Calculated properties

| Crystal | Symmetry | System | Functional | Remark | Result |
|---|---|---|---|---|---|
| SrPbNb2O6 | Fm-3m | Tl at the Pb position, 1 in every 4 substituted | rSCAN | - | electronic DOS in a window of about ±0.4 eV centered on the Fermi energy 0.287 states/eV per atom |
| WMn2Sn | Fm-3m | - | DFT (LDA) | - | electronic DOS in a window of about ±0.4 eV centered on the Fermi energy 0.607 states/eV per atom |
| TaWS2Se2 | P3m1 | P at the S position (next to 3 W), 1 in every 8 substituted | PBE+D3(BJ) | - | electronic DOS in a window of about ±0.4 eV centered on the Fermi energy 0.443 states/eV per atom |
| Nb2VN3 | P-6m2 | Ta at the Nb position (site 1 of 2), 8.33% Ta substitution | DFT (PBEsol) | - | electronic DOS in a window of about ±0.4 eV centered on the Fermi energy 0.201 states/eV per atom |
| fcc Pd | - | - | DFT (PBEsol) | doubtful | electronic DOS in a window of about ±0.4 eV centered on the Fermi energy 1.685 states/eV per atom |
| TiNbRu2 | Fm-3m | - | PW91 | - | electronic DOS in a window of about ±0.4 eV centered on the Fermi energy 0.890 states/eV per atom |
| LiC6 | Cmmm | N at the C position, 1 in every 24 substituted | DFT (PBE) | - | electronic DOS in a window of about ±0.4 eV centered on the Fermi energy 0.159 states/eV per atom |
| TaNbW2S8 | Pmm2 | - | PBE+D3(BJ) | - | electronic DOS in a window of about ±0.4 eV centered on the Fermi energy 0.415 states/eV per atom |
| Mo3CrN4 | P-6m2 | O at the N position (next to 6 Mo), 1 in every 16 substituted | DFT (r2SCAN) | doubtful | electronic DOS in a window of about ±0.4 eV centered on the Fermi energy 0.547 states/eV per atom |
| MnPdAs | P31m | neutral antisite Pd on the As sublattice (next to 6 Mn and 3 Pd), 27-atom supercell | SCAN | - | electronic DOS in a window of about ±0.4 eV centered on the Fermi energy 0.417 states/eV per atom; spin polarisation in the vicinity of the Fermi level -8.45 %; cell spin magnetic moment 36.64 μB; maximum local spin moment 4.188 μB |
| Nb2VTiN4 | P-3m1 | - | DFT (PBE) | - | electronic DOS in a window of about ±0.4 eV centered on the Fermi energy 0.538 states/eV per atom |
| ordered Sn0.1Ge0.9 | Cm | - | DFT (PBEsol) | doubtful: it relaxed to a cell whose proportions differ from the given one's by over 8% | electronic DOS in a window of about ±0.4 eV centered on the Fermi energy 0.062 states/eV per atom |
| NiAl5 | Cmmm | neutral vacancy on the Al sublattice (site 1 of 3), 36-atom supercell | DFT (PBE) | - | electronic DOS in a window of about ±0.4 eV centered on the Fermi energy 0.430 states/eV per atom |
| MoN | P63/mmc | S substituting for N, 1 in 16 | DFT (PBE) | - | electronic DOS in a window of about ±0.4 eV centered on the Fermi energy 0.448 states/eV per atom |
| CuCrBr4 | P2/m | Te substituting for Br (next to 1 Cr and 2 Cu), 1 in 16 | rVV10 | - | electronic DOS in a window of about ±0.4 eV centered on the Fermi energy 0.491 states/eV per atom; spin polarisation in the vicinity of the Fermi level 59.46 %; cell spin magnetic moment 11 μB; maximum local spin moment 2.905 μB |
| NiCu | P-6m2 | - | DFT (PBEsol) | - | electronic DOS in a window of about ±0.4 eV centered on the Fermi energy 1.188 states/eV per atom; spin polarisation in the vicinity of the Fermi level -13.02 % |